Simulation summary

Ni2N [P4/mmm] by DFT-r2SCAN -> r2SCAN square-wire resistivity ρ (w = 8 nm, T = 300 K, any SOC correction included) 27.9 μΩ-cm, electron momentum relaxation time at room temperature (Drude model) 5.78 fs, phonon contribution to the resistivity at 77 K from Ziman's formula with the r2SCAN functional and any spin-orbit coupling (SOC) correction 4.48 μΩ-cm, plasma energy ħω_p (r2SCAN) 5.00 eV, r2SCAN phonon-limited temperature coefficient of resistivity α at room temperature with any correction for spin-orbit coupling 0.402 % per K, resistivity along the most resistive direction divided by that along the least resistive (r²SCAN, any spin-orbit correction included) 1.98
Y<sub>3</sub>Ru<sub>2</sub>Cu [P4/mmm, tetragonal], spin-orbit: if heavy by DFT-r2SCAN -> r2SCAN square-wire resistivity ρ (w = 8 nm, T = 300 K, any SOC correction included) 17.3 μΩ-cm
BaPd<sub>2</sub>Zn<sub>2</sub> [Fddd, orthorhombic] by DFT-r2SCAN -> r2SCAN square-wire resistivity ρ (w = 8 nm, T = 300 K, any SOC correction included) 33.8 μΩ-cm, τ<sub>Drude</sub> (300 K, r2SCAN, SOC-corrected where applicable) 9.3 fs, phonon contribution to the resistivity at 77 K from Ziman's formula with the r2SCAN functional and any spin-orbit coupling (SOC) correction 9.18 μΩ-cm, plasma frequency (r2SCAN, with any SOC correction) 3.55 eV, temperature coefficient of the phonon-limited resistivity at room temperature 0.342 % per K, resistivity along the most resistive direction divided by that along the least resistive (r²SCAN, any spin-orbit correction included) 3.25
Ca<sub>3</sub>AlGe<sub>3</sub> [Imm2, orthorhombic], spin-orbit: if heavy by DFT-r2SCAN -> r2SCAN square-wire resistivity ρ (w = 8 nm, T = 300 K, any SOC correction included) 64.3 μΩ-cm
Ti<sub>4</sub>MoC<sub>5</sub> [R-3m, rhombohedral] by DFT-r2SCAN -> r2SCAN square-wire resistivity ρ (w = 8 nm, T = 300 K, any SOC correction included) 64.8 μΩ-cm, electron momentum relaxation time at room temperature (Drude model) 9.25 fs, phonon contribution to the resistivity at 77 K from Ziman's formula with the r2SCAN functional and any spin-orbit coupling (SOC) correction 4.37 μΩ-cm, plasma energy ħω_p (r2SCAN) 3.75 eV, r2SCAN phonon-limited temperature coefficient of resistivity α at room temperature with any correction for spin-orbit coupling 0.427 % per K, resistivity along the most resistive direction divided by that along the least resistive (r²SCAN, any spin-orbit correction included) 1.10
RuB<sub>2</sub> [Pmmn, orthorhombic] by DFT-r2SCAN -> r2SCAN square-wire resistivity ρ (w = 8 nm, T = 300 K, any SOC correction included) 40.6 μΩ-cm, τ<sub>Drude</sub> (300 K, r2SCAN, SOC-corrected where applicable) 13.0 fs, phonon contribution to the resistivity at 77 K from Ziman's formula with the r2SCAN functional and any spin-orbit coupling (SOC) correction 2.83 μΩ-cm, plasma frequency (r2SCAN, with any SOC correction) 3.65 eV, r2SCAN phonon-limited temperature coefficient of resistivity α at room temperature with any correction for spin-orbit coupling 0.425 % per K, resistivity along the most resistive direction divided by that along the least resistive (r²SCAN, any spin-orbit correction included) 1.69
Ru<sub>5</sub>Si<sub>3</sub> [Pbam, orthorhombic] by DFT-r2SCAN -> r2SCAN square-wire resistivity ρ (w = 8 nm, T = 300 K, any SOC correction included) 55.1 μΩ-cm, electron momentum relaxation time at room temperature (Drude model) 6.67 fs, phonon contribution to the resistivity at 77 K from Ziman's formula with the r2SCAN functional and any spin-orbit coupling (SOC) correction 12.15 μΩ-cm, plasma energy ħω_p (r2SCAN) 3.08 eV, r2SCAN phonon-limited temperature coefficient of resistivity α at room temperature with any correction for spin-orbit coupling 0.367 % per K, resistivity along the most resistive direction divided by that along the least resistive (r²SCAN, any spin-orbit correction included) 2.59
LiZr2Rh3 [P-3m1] by DFT-r2SCAN -> r2SCAN square-wire resistivity ρ (w = 8 nm, T = 300 K, any SOC correction included) 31.6 μΩ-cm, τ<sub>Drude</sub> (300 K, r2SCAN, SOC-corrected where applicable) 26.1 fs, phonon contribution to the resistivity at 77 K from Ziman's formula with the r2SCAN functional and any spin-orbit coupling (SOC) correction 1.79 μΩ-cm, plasma frequency (r2SCAN, with any SOC correction) 4.24 eV, r2SCAN phonon-limited temperature coefficient of resistivity α at room temperature with any correction for spin-orbit coupling 0.358 % per K, resistivity anisotropy ρ<sub>max</sub>/ρ<sub>min</sub> 1.03
RhZn [Pm-3m, cubic] by DFT-r2SCAN -> r2SCAN square-wire resistivity ρ (w = 8 nm, T = 300 K, any SOC correction included) 15.2 μΩ-cm, τ<sub>Drude</sub> (300 K, r2SCAN, SOC-corrected where applicable) 19.6 fs, phonon contribution to the resistivity at 77 K from Ziman's formula with the r2SCAN functional and any spin-orbit coupling (SOC) correction 0.84 μΩ-cm, plasma frequency (r2SCAN, with any SOC correction) 7.30 eV, r2SCAN phonon-limited temperature coefficient of resistivity α at room temperature with any correction for spin-orbit coupling 0.354 % per K, resistivity along the most resistive direction divided by that along the least resistive (r²SCAN, any spin-orbit correction included) 1.00
Y<sub>6</sub>As<sub>5</sub> [C2/m, monoclinic] by DFT-r2SCAN -> r2SCAN square-wire resistivity ρ (w = 8 nm, T = 300 K, any SOC correction included) 66.3 μΩ-cm, τ<sub>Drude</sub> (300 K, r2SCAN, SOC-corrected where applicable) 29.7 fs, phonon contribution to the resistivity at 77 K from Ziman's formula with the r2SCAN functional and any spin-orbit coupling (SOC) correction 3.86 μΩ-cm, plasma frequency (r2SCAN, with any SOC correction) 2.45 eV, temperature coefficient of the phonon-limited resistivity at room temperature 0.367 % per K, resistivity along the most resistive direction divided by that along the least resistive (r²SCAN, any spin-orbit correction included) 1.18
Y<sub>5</sub>AlS<sub>4</sub> [I4/m, tetragonal] by DFT-r2SCAN -> r2SCAN square-wire resistivity ρ (w = 8 nm, T = 300 K, any SOC correction included) 38.8 μΩ-cm, τ<sub>Drude</sub> (300 K, r2SCAN, SOC-corrected where applicable) 12.8 fs, phonon contribution to the resistivity at 77 K from Ziman's formula with the r2SCAN functional and any spin-orbit coupling (SOC) correction 3.77 μΩ-cm, plasma frequency (r2SCAN, with any SOC correction) 3.72 eV, r2SCAN phonon-limited temperature coefficient of resistivity α at room temperature with any correction for spin-orbit coupling 0.374 % per K, resistivity anisotropy ρ<sub>max</sub>/ρ<sub>min</sub> 1.38
Ti<sub>5</sub>O [C2/c, monoclinic] by DFT-r2SCAN -> r2SCAN square-wire resistivity ρ (w = 8 nm, T = 300 K, any SOC correction included) 132.1 μΩ-cm, τ<sub>Drude</sub> (300 K, r2SCAN, SOC-corrected where applicable) 10.5 fs, phonon contribution to the resistivity at 77 K from Ziman's formula with the r2SCAN functional and any spin-orbit coupling (SOC) correction 14.69 μΩ-cm, plasma frequency (r2SCAN, with any SOC correction) 2.01 eV, temperature coefficient of the phonon-limited resistivity at room temperature 0.379 % per K, resistivity along the most resistive direction divided by that along the least resistive (r²SCAN, any spin-orbit correction included) 2.78
Y3Zr2N4 [C2/m] by DFT-r2SCAN -> r2SCAN square-wire resistivity ρ (w = 8 nm, T = 300 K, any SOC correction included) 68.1 μΩ-cm, τ<sub>Drude</sub> (300 K, r2SCAN, SOC-corrected where applicable) 11.3 fs, phonon contribution to the resistivity at 77 K from Ziman's formula with the r2SCAN functional and any spin-orbit coupling (SOC) correction 4.80 μΩ-cm, plasma frequency (r2SCAN, with any SOC correction) 2.74 eV, r2SCAN phonon-limited temperature coefficient of resistivity α at room temperature with any correction for spin-orbit coupling 0.428 % per K, resistivity along the most resistive direction divided by that along the least resistive (r²SCAN, any spin-orbit correction included) 1.77
Y<sub>4</sub>N<sub>3</sub> [R-3m, rhombohedral] by DFT-r2SCAN -> r2SCAN square-wire resistivity ρ (w = 8 nm, T = 300 K, any SOC correction included) 42.8 μΩ-cm, τ<sub>Drude</sub> (300 K, r2SCAN, SOC-corrected where applicable) 20.3 fs, phonon contribution to the resistivity at 77 K from Ziman's formula with the r2SCAN functional and any spin-orbit coupling (SOC) correction 2.29 μΩ-cm, plasma energy ħω_p (r2SCAN) 2.84 eV, r2SCAN phonon-limited temperature coefficient of resistivity α at room temperature with any correction for spin-orbit coupling 0.436 % per K, resistivity along the most resistive direction divided by that along the least resistive (r²SCAN, any spin-orbit correction included) 6.00
LaPd3S4 [Pm-3n], spin-orbit: if heavy by DFT-r2SCAN -> r2SCAN square-wire resistivity ρ (w = 8 nm, T = 300 K, any SOC correction included) 103.1 μΩ-cm
Cd<sub>3</sub>AlO<sub>4</sub> [I-42m, tetragonal] by DFT-r2SCAN -> r2SCAN square-wire resistivity ρ (w = 8 nm, T = 300 K, any SOC correction included) 74.4 μΩ-cm, τ<sub>Drude</sub> (300 K, r2SCAN, SOC-corrected where applicable) 9.5 fs, phonon contribution to the resistivity at 77 K from Ziman's formula with the r2SCAN functional and any spin-orbit coupling (SOC) correction 7.31 μΩ-cm, plasma frequency (r2SCAN, with any SOC correction) 3.57 eV, r2SCAN phonon-limited temperature coefficient of resistivity α at room temperature with any correction for spin-orbit coupling 0.375 % per K, resistivity along the most resistive direction divided by that along the least resistive (r²SCAN, any spin-orbit correction included) 1.13
ScIn2Se4 [R-3m] by DFT-r2SCAN -> r2SCAN square-wire resistivity ρ (w = 8 nm, T = 300 K, any SOC correction included) 324.6 μΩ-cm, τ<sub>Drude</sub> (300 K, r2SCAN, SOC-corrected where applicable) 3.3 fs, phonon-limited electrical resistivity at 77 K from the Ziman formula 70.21 μΩ-cm, plasma frequency (r2SCAN, with any SOC correction) 2.18 eV, r2SCAN phonon-limited temperature coefficient of resistivity α at room temperature with any correction for spin-orbit coupling 0.341 % per K, resistivity along the most resistive direction divided by that along the least resistive (r²SCAN, any spin-orbit correction included) 1.29
Zr2N [P42/mnm] by DFT-r2SCAN -> r2SCAN square-wire resistivity ρ (w = 8 nm, T = 300 K, any SOC correction included) 22.3 μΩ-cm, τ<sub>Drude</sub> (300 K, r2SCAN, SOC-corrected where applicable) 11.3 fs, phonon contribution to the resistivity at 77 K from Ziman's formula with the r2SCAN functional and any spin-orbit coupling (SOC) correction 2.68 μΩ-cm, plasma frequency (r2SCAN, with any SOC correction) 3.98 eV, r2SCAN phonon-limited temperature coefficient of resistivity α at room temperature with any correction for spin-orbit coupling 0.420 % per K, resistivity anisotropy ρ<sub>max</sub>/ρ<sub>min</sub> 2.81
MgTi<sub>4</sub>N<sub>5</sub> [Immm, orthorhombic] by DFT-r2SCAN -> r2SCAN square-wire resistivity ρ (w = 8 nm, T = 300 K, any SOC correction included) 32.2 μΩ-cm, τ<sub>Drude</sub> (300 K, r2SCAN, SOC-corrected where applicable) 5.6 fs, phonon contribution to the resistivity at 77 K from Ziman's formula with the r2SCAN functional and any spin-orbit coupling (SOC) correction 2.87 μΩ-cm, plasma frequency (r2SCAN, with any SOC correction) 5.11 eV, temperature coefficient of the phonon-limited resistivity at room temperature 0.433 % per K, resistivity along the most resistive direction divided by that along the least resistive (r²SCAN, any spin-orbit correction included) 2.02
ScMg<sub>2</sub>Rh<sub>3</sub> [P-3m1, trigonal] by DFT-r2SCAN -> r2SCAN square-wire resistivity ρ (w = 8 nm, T = 300 K, any SOC correction included) 17.7 μΩ-cm, τ<sub>Drude</sub> (300 K, r2SCAN, SOC-corrected where applicable) 31.4 fs, phonon contribution to the resistivity at 77 K from Ziman's formula with the r2SCAN functional and any spin-orbit coupling (SOC) correction 0.66 μΩ-cm, plasma frequency (r2SCAN, with any SOC correction) 6.04 eV, r2SCAN phonon-limited temperature coefficient of resistivity α at room temperature with any correction for spin-orbit coupling 0.364 % per K, resistivity anisotropy ρ<sub>max</sub>/ρ<sub>min</sub> 1.05
Ti<sub>4</sub>NbN<sub>4</sub> [C2/m, monoclinic], spin-orbit: if heavy by DFT-r2SCAN -> r2SCAN square-wire resistivity ρ (w = 8 nm, T = 300 K, any SOC correction included) 60.9 μΩ-cm
C49 TiSi2 [Cmcm] by DFT-r2SCAN -> r2SCAN square-wire resistivity ρ (w = 8 nm, T = 300 K, any SOC correction included) 32.0 μΩ-cm, electron momentum relaxation time at room temperature (Drude model) 26.1 fs, phonon contribution to the resistivity at 77 K from Ziman's formula with the r2SCAN functional and any spin-orbit coupling (SOC) correction 1.02 μΩ-cm, plasma energy ħω_p (r2SCAN) 3.32 eV, r2SCAN phonon-limited temperature coefficient of resistivity α at room temperature with any correction for spin-orbit coupling 0.438 % per K, resistivity along the most resistive direction divided by that along the least resistive (r²SCAN, any spin-orbit correction included) 2.85 [experimental value: TiSi2 (Fddd): plasma energy 4.2 eV (optical)]
TiNb<sub>5</sub> [C2/m, monoclinic], spin-orbit: if heavy by DFT-r2SCAN -> r2SCAN square-wire resistivity ρ (w = 8 nm, T = 300 K, any SOC correction included) 63.0 μΩ-cm
Nb3GaC2 [P63/mmc] by DFT-r2SCAN -> r2SCAN square-wire resistivity ρ (w = 8 nm, T = 300 K, any SOC correction included) 82.6 μΩ-cm, electron momentum relaxation time at room temperature (Drude model) 11.7 fs, phonon contribution to the resistivity at 77 K from Ziman's formula with the r2SCAN functional and any spin-orbit coupling (SOC) correction 6.23 μΩ-cm, plasma energy ħω_p (r2SCAN) 2.55 eV, r2SCAN phonon-limited temperature coefficient of resistivity α at room temperature with any correction for spin-orbit coupling 0.450 % per K, resistivity along the most resistive direction divided by that along the least resistive (r²SCAN, any spin-orbit correction included) 1.73